Calculated properties

| formula | space group | theory | result |
|---|---|---|---|
| DyMn₆Sn₆ | #191 | r2SCAN meta-GGA | absolute local spin moment on Mn with SOC included and 4f moments omitted 3.61 μ_B |
| TaMo₂Fe₉ | #166 | r2SCAN meta-GGA | V/N 13.0 Å3/atom |